{"formula": "Ag₂ZrTe₃", "sg": "C2/m, No. 12", "case": "electron transport", "xc": "HSE06+SOC", "Seebeck coefficient at 600 K (doping 1e+18 per cm³) [μV/K]": -626, "Seebeck coefficient at 600 K (doping 1e+19 per cm³) [μV/K]": -436, "Seebeck coefficient at 600 K (doping 1e+20 per cm³) [μV/K]": -237, "Seebeck coefficient at 600 K (doping 1e+21 per cm³) [μV/K]": -49}